formula  symmetry  case  functional  remark  result  measured
InAlN2  Pna21  -  r2SCAN  -  mean coefficient of linear thermal expansion at 1000 K 5.8 10⁻⁶/K; mean coefficient of linear thermal expansion at 1300 K 5.9 10⁻⁶/K  -
Tm2OS2  P2_1/c, No. 14  temperature: 600 K  r2SCAN  -  third-order force as a percentage of the second-order force for classical thermal displacements 22; % of heat-carrying phonon scattering from 4ph processes 9; percentage of κ_lat carried by phonon coherences 16  -
KNaS  Pnma  -  r2SCAN  -  enthalpy of formation -1.30 eV atom⁻¹  -
YAuGe  P6_3mc, No. 186  -  r2SCAN  -  avg. on-site spring constant k of Y 102 N/m; avg. on-site spring constant k of Au 91 N/m; avg. on-site spring constant k of Ge 125 N/m  -
ZnSnAs2  R3m, No. 160  temperature: 600 K  r2SCAN+rVV10  -  median mean free path of heat-carrying phonons 75 nm; κ-weighted median phonon speed 2.2 km s⁻¹; median lifetime of the phonons responsible for heat conduction 36 ps  -
CdSiP2 chalcopyrite  -  -  HSE06  -  clamped-ion dielectric permittivity ε(∞) 8.99; optical refractive index 3.00; birefringence Δn 0.048; normal-incidence reflectance below the band gap 0.250; electronic contribution to the polarizability 14.7 Å³ per formula unit  refractive index 3.414 (at 632.8 nm, in the basal plane, 300 K), size of the birefringence 0.05 (chalcopyrite, at 1000 nm)
Eu2Sn2O7 pyrochlore  -  temperature: 300 K  r2SCAN  -  third-order force as a percentage of the second-order force for classical thermal displacements 15; % of heat-carrying phonon scattering from 4ph processes 4; percentage of κ_lat carried by phonon coherences 5  -
AgMg2InTe4  I-42m  electrons  r2SCAN + SOC  -  Seebeck coefficient (1e+18 cm⁻³ doping, 300 K) -267 μV/K; Seebeck coefficient (1e+19 cm⁻³ doping, 300 K) -108 μV/K; Seebeck coefficient (1e+20 cm⁻³ doping, 300 K) -67 μV/K; Seebeck coefficient (1e+21 cm⁻³ doping, 300 K) -30 μV/K  -
eta-Mn3N2  I4/mmm, No. 139  temperature: 300 K  r2SCAN  -  third-order force as a percentage of the second-order force for classical thermal displacements 17; % of heat-carrying phonon scattering from 4ph processes 12; percentage of κ_lat carried by phonon coherences 1  -
InSnMoO6  P42nm  -  r2SCAN+U  -  ω_max 791 cm⁻¹; mean vibrational frequency 372 cm⁻¹; TD derived from the average phonon frequency 713 K; widest gap in the phonon density of states 18 cm⁻¹; zero-point energy 69.1 meV per atom; specific heat capacity at constant volume cV (T = 298 K) 0.397 J/g·K  -
C16H14CdN6S4  P-1, No. 2  hole transport  r2SCAN + SOC  The holes are so heavy that they may hop rather than move in bands, which the calculation assumes  Seebeck coefficient (1e+18 cm⁻³ doping, 600 K) 784 μV/K; Seebeck coefficient (1e+19 cm⁻³ doping, 600 K) 586 μV/K; Seebeck coefficient (1e+20 cm⁻³ doping, 600 K) 387 μV/K; Seebeck coefficient (1e+21 cm⁻³ doping, 600 K) 190 μV/K  -
CuInMo2O8  C2/c, No. 15  -  r2SCAN  -  rms atomic displacement of copper per Cartesian direction at 298 K 0.098 Å; rms atomic displacement of indium per Cartesian direction at 298 K 0.074 Å; rms atomic displacement of molybdenum per Cartesian direction at 298 K 0.067 Å; rms atomic displacement of oxygen per Cartesian direction at 298 K 0.086 Å  -
Sn3S4  C2/m, No. 12  -  r2SCAN+rVV10  -  enthalpy of formation -0.43 eV atom⁻¹  -
Lu2(CN2)3  R32, No. 155  -  r2SCAN  -  maximum longitudinal piezoelectric modulus e 0.03 C m⁻²; largest longitudinal piezoelectric modulus d 1.0 pC/N; largest shear piezoelectric strain coefficient 2.3 pC/N; unsigned hydrostatic piezo coefficient dh 0.0 pC/N; largest longitudinal piezoelectric voltage constant 23.0 mV m/N; largest squared thickness coupling factor 0.0 %  -
Sr3CuPtO6  C2/c, No. 15  temperature: 600 K  r2SCAN  -  κL 2.7 W/mK; phonon thermal conductivity of the isotopically pure crystal 2.7 W/mK; polycrystalline lattice thermal conductivity (100 nm grain size) 2.3 W/mK; lattice contribution to the thermal diffusivity 0.94 mm²/s; volumetric heat capacity at constant volume 2.84 MJ/(m³ K); anharmonic phonon linewidth as a percentage of phonon frequency (weighted by heat capacity) 3.7  -
ZnInGaTe3S  P1  -  r2SCAN+rVV10 and r2SCAN  signs depend on the cell's orientation  piezoelectric coefficient d31 -2.5 pC/N; piezoelectric coefficient d32 0.8 pC/N; piezoelectric coefficient d33 2.1 pC/N; piezoelectric coefficient d34 1.0 pC/N; piezoelectric coefficient d35 -0.3 pC/N; piezoelectric coefficient d36 5.6 pC/N  -